Simulation summary

trigonal ZrTaC (P3m1, No. 156) by DFT-PBE -> electronic DOS in a window of about ±0.2 eV centered on the Fermi energy 1.012 states/eV per atom, mean carrier speed at the Fermi energy 2.748 10⁵ m/s
hexagonal Pt₃Pd₃GeSi₂ (P-62m, No. 189), biaxial ε∥ = +3.6%, (0001) plane by DFT-r2SCAN -> electronic DOS in a window of about ±0.2 eV centered on the Fermi energy 0.176 states/eV per atom, E(ε) − E(0) 19.36 meV/atom, average in-plane stress (tensile positive) 4.879 GPa
Ge2SiC (P3m1) by GFN1-xTB (tight binding) -> electronic DOS in a window of about ±0.2 eV centered on the Fermi energy 0.534 states/eV per atom
NbMoN2 (Pmm2), -3.6% biaxial strain in the (001) plane by optB88-vdW -> electronic DOS in a window of about ±0.2 eV centered on the Fermi energy 0.391 states/eV per atom, E(ε) − E(0) 68.93 meV/atom, average in-plane stress (tensile positive) -30.06 GPa
HfZr2Se6 (I4/mmm) by DFT-PBEsol (remark: doubtful) -> electronic DOS in a window of about ±0.2 eV centered on the Fermi energy 0.400 states/eV per atom
cubic RuLiGa₂ (Fm-3m, No. 225) by MS2 -> electronic DOS in a window of about ±0.2 eV centered on the Fermi energy 0.413 states/eV per atom, mean carrier speed at the Fermi energy 7.081 10⁵ m/s
monoclinic ordered HfTa₀.₅Nb₀.₅N₂ (P2/m, No. 10), at 8 GPa by DFT-PBEsol -> electronic DOS in a window of about ±0.2 eV centered on the Fermi energy 0.327 states/eV per atom
cubic CsO (Fm-3m, No. 225), at 1 GPa by DFT-PBE -> electronic DOS in a window of about ±0.2 eV centered on the Fermi energy 2.339 states/eV per atom, mean carrier speed at the Fermi energy 2.215 10⁵ m/s, H − H(Immm) 523.9 meV/atom